First-principles data

α-Al2O3 (R-3c), C on O's site next to Si on Al's site, charge +2, spin 1/2, about C1 symmetry, nucleus: O with 4 Al at 1.83 to 1.99 Å, 2.51 Å from the atom with the most spin; r2SCAN on HSE06 geometries; ¹⁷O quadrupolar coupling constant CQ 2.40 MHz; net spin within the atom's Voronoi cell 0.056 electrons
monoclinic HfO2 (P21/c), La on Hf's site next to Zr on Hf's site, charge +1, spin 1, about C1 symmetry, nucleus: O with 1 Zr at 2.09 Å, 2 Hf at 2.11 to 2.25 Å and 1 O at 2.29 Å, 2.29 Å from the atom with the most spin; r2SCAN on HSE06 geometries; ¹⁷O quadrupolar coupling constant CQ -6.47 MHz; net spin within the atom's Voronoi cell 0.408 electrons
HfZrO4 (Pc, #7), defect pair of an Y atom occupying a Zr lattice site and a C atom occupying an O lattice site, polar orthorhombic phase, Hf and Zr in alternate (001) planes, charge 0, spin 1/2, on the O site with 2 Hf and 1 Zr at a mean 2.11 Å, about C1 symmetry, nucleus: O with 2 Zr at 2.03 to 2.11 Å and 1 Hf at 2.24 Å, 2.75 Å from the atom with the most spin; r2SCAN on HSE06 geometries (remark: this charge is never the stable one); ¹⁷O quadrupolar coupling constant CQ 1.29 MHz; net spin within the atom's Voronoi cell 0.024 electrons
ZrSiO4 (I41/amd), F on O's site, charge 0, spin 1/2, about Cs symmetry, nucleus: O with 1 Si at 1.63 Å and 2 Zr at 2.20 to 2.26 Å, 2.26 Å from the atom with the most spin; DD-PBE0 on HSE06 geometries (remark: this charge is never the stable one; the sign means little, as η is near 1); ¹⁷O quadrupolar coupling constant CQ 2.92 MHz
argutite (GeO2), defect pair of an O monovacancy and a Ga atom occupying a Ge lattice site, charge 0, spin 1/2, about Cs symmetry, nucleus: O with 3 Ge at 1.86 to 1.91 Å, 1.91 Å from the atom with the most spin; r2SCAN on HSE06 geometries (remark: this charge is never the stable one); ¹⁷O quadrupolar coupling constant CQ 7.89 MHz; net spin within the atom's Voronoi cell 0.049 electrons
m-ZrO2, Os atom occupying a Zr lattice site, charge +1, spin 3/2, about C1 symmetry, nucleus: O with 1 Os at 2.03 Å and 3 Zr at 2.19 to 2.35 Å, 2.03 Å from the atom with the most spin; r2SCAN on HSE06 geometries; ¹⁷O quadrupolar coupling constant CQ -3.28 MHz; net spin within the atom's Voronoi cell 0.104 electrons
A-La2O3, defect pair of a La monovacancy and a Hf atom occupying a La lattice site, charge +1, spin 1/2, about C1 symmetry, nucleus: O with 1 O at 1.33 Å and 5 La at 2.75 to 2.95 Å, 1.33 Å from the atom with the most spin; PBEsol on HSE06 geometries (remark: a lower, rearranged state exists; the sign means little, as η is near 1); ¹⁷O quadrupolar coupling constant CQ -12.9 MHz
C-type Y2O3, defect pair of a H interstitial and a Si atom occupying an Y lattice site, charge +1, spin 1/2, on the Y site with 6 O at a mean 2.28 Å, about C1 symmetry, nucleus: O with 1 H at 1.00 Å and 3 Y at 2.26 to 2.37 Å, 3.1 Å from the atom with the most spin; r2SCAN on HSE06 geometries (remark: this charge is never the stable one); ¹⁷O quadrupolar coupling constant CQ -6.78 MHz; net spin within the atom's Voronoi cell 0.091 electrons
HfSiO4 (I41/amd), N on O's site next to N on O's site, charge +1, spin 1/2, about C1 symmetry, nucleus: O with 1 Si at 1.62 Å and 2 Hf at 2.07 to 2.40 Å, 2.62 Å from the atom with the most spin; r2SCAN on HSE06 geometries (remark: a lower, rearranged state exists); ¹⁷O quadrupolar coupling constant CQ -2.93 MHz; net spin within the atom's Voronoi cell 0.032 electrons
rutile TiO2 (P42/mnm, #136), defect pair of an O monovacancy and a Ga atom occupying a Ti lattice site, charge 0, spin 1/2, about C1 symmetry, nucleus: O with 3 Ti at 1.86 to 2.01 Å, 2.01 Å from the atom with the most spin; r2SCAN on HSE06 geometries (remark: the defect's images may have set the spin's place; the sign means little, as η is near 1); ¹⁷O quadrupolar coupling constant CQ -1.16 MHz
α-quartz SiO2, defect pair of a Na interstitial and a Hf atom occupying a Si lattice site, charge 0, spin 1/2, about C1 symmetry, nucleus: O with 1 Si at 1.58 Å, 1 Hf at 2.01 Å and 1 Na at 2.12 Å, 2.01 Å from the atom with the most spin; r2SCAN on HSE06 geometries (remark: this charge is never the stable one); ¹⁷O quadrupolar coupling constant CQ -3.25 MHz; net spin within the atom's Voronoi cell 0.047 electrons
β-Ga2O3 (C2/m), Be on Ga's site next to Hf on Ga's site, charge +1, spin 1/2, on the Ga site with 4 O at a mean 1.84 Å and the Ga site with 6 O at a mean 2.00 Å, about C1 symmetry, nucleus: O with 1 Be at 1.61 Å and 2 Ga at 1.83 to 1.95 Å, 2.67 Å from the atom with the most spin; r2SCAN on HSE06 geometries; ¹⁷O quadrupolar coupling constant CQ 5.08 MHz; net spin within the atom's Voronoi cell 0.037 electrons